First-principles data

With r²SCAN+U, we obtain for rhombohedral SrCrF6 (space group No. 148) an average spin moment ms per Cr site including the moments it induces of 2 μB.